First-principles data

rev-vdW-DF2 run on CO adlayer on the Al/Co-terminated CoAl(110) surface, 0.91 nm² cell (remark: the program warned about an electronic state) finished: work function (4.4 per nm²) = 5.67 eV, mean Bader charge per adsorbate (4.4 per nm²) = -0.31 e